a free-standing (100) film of 8 cation layers cut from tetragonal (P42/nmc) Hf0.5Zr0.5O2, indexed on a 3.6 × 3.6 × 5.2 Å cell, Hf and Zr in alternate planes, with 1 × (O replaced by NH) on each face per 37 Å² cell
functional: HSE06 on r²SCAN+rVV10 geometries
remark: not checked against measurements; the film left that phase as it relaxed, and what it became depends on the search; rough, as the bare film leaves this phase
reaction energy ΔE per replacement of O with NH on the pristine film, consuming NH3 and releasing H2O (negative if favourable): 1.148 eV